Q: What does HSE06 give for GdICl2 (space group P21/m)?
A: The calculated E$_{gap}$ is 3.46 eV.

Task: estimate the r²SCAN+rVV10 result for Mo1 Sc1 (space group P4/nmm).
Answer: volume 19.3 Å³/atom

Task: estimate the optB86b-vdW result for PbGe2As3 (space group C2/m).
Answer: volume 25.1 Å³/atom

Task: estimate the r2SCAN result for the (011) surface of Ni2CrSe4 (space group Imma).
Answer: workfunction 5.72 eV

Task: estimate the HSEsol result for In8 Sc7 Se16 V1 (space group C2/m).
Answer: volume 24.2 Å³/atom

Q: What does HSE06 give for Be2 Cu1 Ga1 S4 (space group I-4)?
A: The calculated E$_{gap}$ is 3.38 eV.

Task: estimate the r²SCAN+rVV10 result for Ca3Cu3Ga8 (space group Immm).
Answer: net magnetization 0.00 μB/atom

Task: estimate the DD-r²SCANH with spin-orbit coupling result for Cu6 Nb1 Ta1 Te8 (space group P-4m2).
Answer: calculated E$_{gap}$ 1.55 eV

Task: estimate the r2SCAN result for the (011) facet of B1 Mo1 Tc2 (space group Cmcm).
Answer: surface energy γ 3.28 J/m²

Q: What does r2SCAN give for the (010) facet of wurtzite-derived Zn$_{3}$MoN$_{4}$?
A: The surface energy γ is 0.97 J/m².

Task: estimate the a learned potential, on slabs that it relaxed and DFT didn't result for Cu7 Rh1 (space group Fm-3m) (face: (1 0 0)).
Answer: average surface energy of the equilibrium crystal shape from slabs relaxed with a machine-learned potential rather than DFT 2.00 J/m², area fraction of the dominant facet family in the Wulff shape (MLIP-relaxed slabs, no DFT relaxation) 48 %, equilibrium morphology flatness from MLFF-optimised slabs without DFT re-optimisation 1, elongation of the Wulff polyhedron based on surface slabs relaxed by a machine-learned force field instead of DFT 1, sphericity Ψ of the Wulff construction from slabs optimized with a machine-learned interatomic potential and not with DFT 0.96 and {100} contribution to the surface area of the equilibrium crystal shape (ECS), from slabs optimized with an ML potential rather than DFT 20.9 %

Task: estimate the r²SCAN+D4 result for Bi2OSe2 (space group C2/m).
Answer: elastic shear modulus 15 GPa and elastic modulus 39 GPa